orthorhombic IrRuO4 in No. 65, superlattice with a 1 + 1 repeat by PBEsol+DMFT => maximum long-time d-shell magnetic moment in the paramagnetic phase 0.356 μ_B, maximum instantaneous local moment of a d shell 1.504 μ_B, ratio of the quasiparticle effective mass to the band mass 1.263
tetragonal LaNiO2 in No. 123 by PBEsol+DMFT => maximum long-time d-shell magnetic moment in the paramagnetic phase 0.749 μ_B, maximum instantaneous local moment of a d shell 1.081 μ_B, ratio of the quasiparticle effective mass to the band mass 9.713
RhIn2 in Fm-3m, on the lattice of AuIn2 by PBEsol+DMFT => maximum long-time d-shell magnetic moment in the paramagnetic phase 0.061 μ_B, maximum instantaneous local moment of a d shell 1.137 μ_B, ratio of the quasiparticle effective mass to the band mass 1.077
cubic TiW3 in No. 225 by PBEsol+DMFT => maximum long-time d-shell magnetic moment in the paramagnetic phase 0.103 μ_B, maximum instantaneous local moment of a d shell 1.588 μ_B, ratio of the quasiparticle effective mass to the band mass 1.047
rhombohedral Na3MnH6 in No. 148, biaxial ε∥ = -2.4%, (11-20) plane by PBEsol+DMFT => maximum long-time d-shell magnetic moment in the paramagnetic phase 2.228 μ_B, maximum instantaneous local moment of a d shell 2.507 μ_B
Sr2Fe2OSe2F2 in I4/mmm by PBEsol+DMFT => maximum long-time d-shell magnetic moment in the paramagnetic phase 3.808 μ_B, maximum instantaneous local moment of a d shell 3.835 μ_B
monoclinic Fe2Pt3Mn in No. 12 by PBEsol+DMFT (remark: not the ground state) => maximum long-time d-shell magnetic moment in the paramagnetic phase 3.872 μ_B, maximum instantaneous local moment of a d shell 3.988 μ_B
NiAsTe in Pmn21 by PBEsol+DMFT => maximum long-time d-shell magnetic moment in the paramagnetic phase 0.096 μ_B, maximum instantaneous local moment of a d shell 1.021 μ_B, ratio of the quasiparticle effective mass to the band mass 1.183